compound  space group  system  functional  remark  E_surf [J/m²]
AuMo2Ti(001)  P4/nmm, #129  -  r2SCAN  -  1.53
Ba3Sb2Te6(0001)  R-3c, #167  -  r2SCAN  -  0.16
Ga3In5N8(110)  P-4, #81  -  r2SCAN  -  1.65
Cd14GeTe16(112)  I-42m, #121  -  r2SCAN+rVV10  may be polar  0.44
Ga4Ni16Ta6Ge3(100)  I4/mmm, #139  NSP calculation  r2SCAN  -  2.15
Lu10Li10O19(102)  C2, #5  -  r2SCAN  -  0.96
GaNdCl4(211)  I41/amd, #141  -  r2SCAN+rVV10  -  0.25
PaTh2P4(301)  I-42d, #122  -  r2SCAN  -  1.32
Ge2Si  Imma  (001) surface  r2SCAN  -  1.14
Zr4BN2(131)  Cmcm, #63  -  r2SCAN  -  2.08
CaGa4O7  C2/c  (31-1) surface  r2SCAN  -  1.12
RhLaSi(001)  P4/nmm, #129  -  r2SCAN  -  0.40
Ni3CoTe8  R-3  (10-11) surface  r2SCAN  -  0.33
KZr3O2N2  P63mc  (0001) surface  r2SCAN  -  0.45
AlHg2Pd2(131)  Cmmm, #65  -  r2SCAN  -  0.88
CuC12As4N12F31(01-1)  P1, #1  -  r2SCAN+rVV10  perhaps lowered by a distortion  0.20
marcasite-type NiSb2(211)  -  NSP calculation  r2SCAN  -  0.78
PbLa3Sb4Se4S8  Pm  (001) surface  r2SCAN+rVV10  -  0.34
WNaS4(001)  P1, #1  -  r2SCAN+rVV10  -  0.14
ScLuSb2(10-10)  P-3m1, #164  -  r2SCAN+rVV10  -  1.10
WSnNaRb4O3F9(10-11)  R3m, #160  -  r2SCAN  -  0.37
V5B12(0001)  R-3m, #166  -  r2SCAN  -  3.42
AlBe3CuO5(10-11)  P63mc, #186  -  r2SCAN+U  may be polar  1.52
majindeite (Mo3Mg2O8)  -  (10-12) face  r2SCAN+U  may be polar  1.51
Al5P3Te3(30-1)  Cc, #9  -  r2SCAN  may be polar  0.70
SmAu2Si2  I4/mmm  (103) surface  r2SCAN  -  0.92
Ga8Pd3Y3(123)  Immm, #71  -  r2SCAN  -  1.25
Pt7MgLu6(41-50)  R-3, #148  -  r2SCAN  -  1.33
OsGe2(101)  Cmce, #64  -  r2SCAN+rVV10  -  1.39
PtTa3(001)  P4/nmm, #129  -  r2SCAN  -  2.05
AgBa2Li2AsTe2(01-13)  P-3m1, #164  -  r2SCAN+rVV10  -  0.52
beta-ZrSi(111)  Cmcm, #63  -  r2SCAN  -  1.60